Simulation summary

crystal & symmetry & case & method & surface energy [J/m2] \\
\hline
(010) Hf3 Ni2 Si4 surface & C2/m & t_film = 7.8 Å & DFT-PBEsol & 2.13 \\